Computed values

| formula | case | functional | remark | atoms-in-molecules (AIM) charge on Ru in the ground state [e] | net Bader charge of the core-ionized ruthenium atom, core-hole charge included [e] |
|---|---|---|---|---|---|
| pristine Ru(0001) | surface Ru atom (bonded to 9 Ru, and to O and C of the adsorbate; level with the adsorbate-free surface's top heavy atom; one of 2 alike) beside the adsorbed product of the step W(CO)6 → W(CO)5* + CO*, adsorbed at a surface density of 0.99 × 10¹⁴ per cm² | r²SCAN on r²SCAN+rVV10 geometries | the product may have lower forms | 0.16 | -0.13 |